Compound & Symmetry & Case & Method & Remark & Isotropic hf interaction constant a of ⁶⁹Ga [MHz] & Dipolar hyperfine coupling T(⁶⁹Ga) (A∥ = A$_{iso}$ + 2T) [MHz] \\
\hline
gallium(III) nitride (GaN) & - & point defect Au$_{\mathrm{Ga}}$, charge 0, spin 1, about Cs symmetry, nucleus: Ga with 4 N at 1.94 to 1.95 Å, 3.24 Å from the atom with the most spin, mean of 2 alike & r²SCAN on HSE06 geometries & the ground state is unsure; the isotropic part lacks core polarization; in a test radical the isotropic part was over 25% off the all-electron value & -27.9 & -0.44 \\
beta-gallia & No. 12 & Sn$_{\mathrm{Ga}}$–V$_{\mathrm{Ga}}$ center, charge -1, spin 1/2, on the Ga site with 4 O at a mean 1.84 Å and the Ga site with 4 O at a mean 1.84 Å, about Cs symmetry, nucleus: Ga with 6 O at 1.93 to 2.11 Å, 1.99 Å from the atom with the most spin, mean of 2 alike & r²SCAN on HSE06 geometries & this charge is never the stable one; the isotropic part lacks core polarization; in a test radical the isotropic part was over 25% off the all-electron value & -88.4 & -0.93 \\